Calculated properties

r²SCAN+rVV10 gives KNa3Al4Se6 [C2/m, No. 12] an effective hole mass along the ab-plane normal of 0.26 m_e, a hole effective mass along the a axis of 2.6 m_e and a b-axis hole mass mh,b of 3.0 m_e.
r²SCAN+rVV10 predicts that La5AuSe8 [I-4, No. 82] has a mh* (ab plane) of 0.67 m_e and a hole eff. mass (c direction) of 27 m_e.
r²SCAN+rVV10 gives CsMgRuCl6 [P312] a mh* (ab plane) of 21 m_e.
r²SCAN+rVV10 gives C11H18N2O2 [P-1] a hole eff. mass (c direction) of 2.5 m_e.